Computed values

Compound	Space group	System	Functional	Remark	Result
orthorhombic Zn4Cu5Sr2	Fmmm, orthorhombic	-	r²SCAN	-	average QTAIM atomic volume of Sr 18.9 Å³; average QTAIM atomic volume of Cu 17.8 Å³; average QTAIM atomic volume of Zn 17.5 Å³
Ti4AlN2	Cmcm	-	r²SCAN	-	size of the N NMR quadrupolar coupling CQ 0.382 MHz; highest ν_NQR(N) 0.325 MHz
LiScGe2O6	P21/c	-	r²SCAN	-	ΔHf -2.44 eV atom⁻¹
orthorhombic Zn5Rh5Y2	Pmmm, orthorhombic	-	r²SCAN	-	Y 4d contribution to N(EF) in states per eV per Y atom 0.54; Rh 4d contribution to N(EF) in states per eV per Rh atom 0.69; Zn 3d contribution to N(EF) in states per eV per Zn atom 0.019
ScCoGe	P4/nmm	-	r²SCAN	-	reflection dip wavelength λ_dip 400 nm; reflectance at the dip 42 %
cubic Al12Mg16La	I-43m, cubic	-	r²SCAN	-	occupation n_5d per La atom 2.9; band center ε_5d − EF of occupied La states -2.60 eV; occupation n_4f per La atom 0.2; band center ε_4f − EF of occupied La states -1.49 eV; occupation n_3p per Al atom 2.9; band center ε_3p − EF of occupied Al states -3.13 eV
tetragonal Ir5Mg2SiB2	P4/mbm, tetragonal	-	r²SCAN	-	unscreened Drude plasma energy 3.99 eV; lowest principal unscreened plasma frequency 3.33 eV; opaque-surface solar absorptance α_sol 51 %; visible light transmission (VLT) through a 10 nm film 29 %; width of the hyperbolic frequency range 0.00 eV; average interband ε₂ between 800 and 2500 nm 22
orthorhombic EuRbSiS4	P2_12_12_1, orthorhombic	-	r2SCAN+rVV10	-	elastic constant C44 11.3 GPa; elastic constant C55 7.0 GPa; elastic constant C66 15.3 GPa
YRh2Au	P4/mmm	-	r²SCAN	-	perceptual lightness L* 75; CIE a* 3; b* value -4; colour coordinate C* (CIELAB) 5
rhombohedral GaCuNiLa	R3m, rhombohedral	-	r²SCAN	metallic, and in good metals electrons carry most of the heat	electronic thermal conductivity κe at room temperature estimated using the Wiedemann-Franz law 23 W m⁻¹ K⁻¹; Pugh's ductility index (B/G) 2.64; longitudinal speed of sound 4.23 km/s; shear wave velocity 2.13 km/s; mean sound velocity vm 2.38 km/s; Debye characteristic temperature 266 K; amorphous limit of the lattice thermal conductivity 0.66 W m⁻¹ K⁻¹
tetragonal BeTl2GeS4	I-4, tetragonal	-	r²SCAN	-	electric field gradient (EFG) Vzz at beryllium nuclei 0.24 ×10²¹ V/m²; η of the EFG at Be 0.00; size of the Be NMR quadrupolar coupling CQ 0.312 MHz; highest ν_NQR(Be) 0.156 MHz; electric field gradient (EFG) Vzz at germanium nuclei 3.09 ×10²¹ V/m²; η of the EFG at Ge 0.00
trigonal In6AuSr2	P-3m1, trigonal	-	r²SCAN	-	reflection dip wavelength λ_dip 440 nm; reflectance at the dip 56 %
orthorhombic GaAu3Y2	Pmm2, orthorhombic	-	r²SCAN	-	Bader partial charge averaged over Y sites 1.81 e; Bader partial charge averaged over Au sites -1.15 e; Bader partial charge averaged over Ga sites -0.16 e
CaEu2SbO6	P21/c	151Eu Mössbauer spectrum	r²SCAN	-	Eu IS vs. EuF3 -5.8 mm/s
Ge3SiO8	P3221	-	r2SCAN shifted to the HSE06 gap	-	long-wavelength refractive index 1.64; high-frequency dielectric constant 2.68; refractive index n (λ = 589 nm) 1.65; birefringence in the long-wavelength limit 0.013; refractive-index anisotropy at 589 nm 0.014; V-number 60
triclinic C14H10N2O6V	P-1, triclinic	-	r2SCAN+rVV10	-	electric field gradient (EFG) Vzz at vanadium nuclei -1.42 ×10²¹ V/m²; η of the EFG at V 0.40; size of the V NMR quadrupolar coupling CQ 1.79 MHz; highest ν_NQR(V) 0.377 MHz